Simulation summary

At the PBEsol on HSE06 geometries level, the complex formed by Si at the Hf position and Ti at the Hf position in polar orthorhombic HfO2 (space group Pca21) (charge -3, spin 3/2, about C1 symmetry, nucleus: O with 3 Hf at 2.07 to 2.18 Å, 4.56 Å from the atom with the most spin) (remark: a state with opposed spins is lower; the ground state is unsure; the electron may be partly the host's own) shows an a_iso(¹⁷O) of -7.11 MHz, a uniaxial hyperfine constant b of the oxygen-17 nucleus (A∥ = a + 2b) of -0.99 MHz, a ¹⁷O quadrupolar coupling constant CQ of 1.37 MHz and a spin density integrated over the atom's Voronoi cell of 0.034 electrons.
According to DD-PBE0 on HSE06 geometries, Co on Ti's site in rutile TiO2 (space group P42/mnm) (charge -1, spin 2, about D2h symmetry, nucleus: O with 2 Ti at 1.93 to 1.94 Å and 1 Co at 1.97 Å, 1.97 Å from the atom with the most spin, mean of 2 alike) (remark: the ground state is unsure) has an a_iso(¹⁷O) of -15.8 MHz, a uniaxial hyperfine constant b of the oxygen-17 nucleus (A∥ = a + 2b) of -2.37 MHz, a ¹⁷O quadrupolar coupling constant CQ of -2.52 MHz and a spin density integrated over the atom's Voronoi cell of 0.131 electrons.
According to DD-PBE0 on HSE06 geometries, the complex formed by Ga at the Mg position and N at the O position in periclase (MgO) (charge +1, spin 1/2, about C2v symmetry, nucleus: O with 6 Mg at 2.10 to 2.14 Å, 2.92 Å from the atom with the most spin, mean of 2 alike) has an a_iso(¹⁷O) of -12.4 MHz, a uniaxial hyperfine constant b of the oxygen-17 nucleus (A∥ = a + 2b) of -7.61 MHz, a ¹⁷O quadrupolar coupling constant CQ of -0.81 MHz and a spin density integrated over the atom's Voronoi cell of 0.043 electrons.
According to HSE, the complex formed by N at the O position and Nb at the Zr position in monoclinic ZrO2 (space group P21/c) (charge +1, spin 1/2, on the O site with 3 Zr at a mean 2.09 Å, about C1 symmetry, nucleus: O with 1 Nb at 1.91 Å and 2 Zr at 2.18 to 2.26 Å, 2.66 Å from the atom with the most spin) (remark: this charge is never the stable one) has an a_iso(¹⁷O) of -15.1 MHz, a uniaxial hyperfine constant b of the oxygen-17 nucleus (A∥ = a + 2b) of -11.0 MHz, a spin density integrated over the atom's Voronoi cell of 0.066 electrons, a site-projected net spin of s character (PAW sphere) of 0.002 electrons and a site-projected net spin of p character (PAW sphere) of 0.057 electrons.
According to r2SCAN on HSE06 geometries, the complex formed by W at the Hf position and Y at the Hf position in HfZrO4 (space group Pc) (polar orthorhombic phase, Hf and Zr in alternate (001) planes, charge -1, spin 1, about C1 symmetry, nucleus: O with 1 W at 2.06 Å, 2 Zr at 2.11 to 2.22 Å and 1 Y at 2.35 Å, 2.06 Å from the atom with the most spin) (remark: in a test radical the isotropic part was over 25% off the all-electron value) has an a_iso(¹⁷O) of -2.58 MHz and a uniaxial hyperfine constant b of the oxygen-17 nucleus (A∥ = a + 2b) of 2.43 MHz.
According to PBEsol on HSE06 geometries, the complex formed by substitutional Mg and substitutional O in diamond (C) (charge +2, spin 1, about C3v symmetry, nucleus: O with 3 C at 1.58 Å and 1 Mg at 1.77 Å, part of the defect, 3.03 Å from the atom with the most spin) has an a_iso(¹⁷O) of 7.09 MHz, a uniaxial hyperfine constant b of the oxygen-17 nucleus (A∥ = a + 2b) of 0.17 MHz, a ¹⁷O quadrupolar coupling constant CQ of 11.5 MHz and a spin density integrated over the atom's Voronoi cell of 0.004 electrons.
At the r2SCAN on HSE06 geometries level, the complex formed by Mg at the Ga position and Mg at the Ga position in monoclinic Ga2O3 (charge 0, spin 1, on the Ga site with 4 O at a mean 1.84 Å and the Ga site with 6 O at a mean 2.00 Å, about C1 symmetry, nucleus: O with 3 Ga at 1.86 to 2.00 Å, 2.48 Å from the atom with the most spin) (remark: in a test radical the isotropic part was over 25% off the all-electron value) shows an a_iso(¹⁷O) of -21.0 MHz and a uniaxial hyperfine constant b of the oxygen-17 nucleus (A∥ = a + 2b) of -15.1 MHz.
According to HSE, the complex formed by Cl at the O position and N at the O position in corundum (Al2O3) (charge +1, spin 1/2, about C1 symmetry, nucleus: O with 4 Al at 1.86 to 2.00 Å, 2.64 Å from the atom with the most spin) has an a_iso(¹⁷O) of -15.3 MHz, a uniaxial hyperfine constant b of the oxygen-17 nucleus (A∥ = a + 2b) of -6.75 MHz, a ¹⁷O quadrupolar coupling constant CQ of 2.30 MHz, a nuclear quadrupole coupling asymmetry η of 0.47, a spin density integrated over the atom's Voronoi cell of 0.038 electrons and a site-projected net spin of s character (PAW sphere) of 0.002 electrons.